DFT results

Calculations on a full inhibitor layer of aniline (bound by aniline + OH* → C6H6N* + H2O) on hydroxylated m-HfO2(-111) (2.3 terminal OH/nm², 2.3 bridging OH/nm²) (1.31 nm² cell, 4.6 molecules per nm²) with r2SCAN+rVV10 (remark: the full layer is unfavourable at 200 °C and 100 Pa) yield a mean surface-adsorbate N-Hf bond length of 2.23 Å, an average Bader partial charge of the largest surface-bound fragment of a molecule of -0.63 e and a change in the cell's dipole moment from the uninhibited surface (positive if its positive end points outward) of 0.25 e Å.